{"compound": "CuCoPdO4", "space_group": "Imma", "method": "r2SCAN+U shifted to the HSE06 gap", "refractive index n along [100] at λ = 589 nm": 3.39, "b-axis refractive index at 589 nm": 3.99, "refractive index along the c axis at 589 nm": 4.03}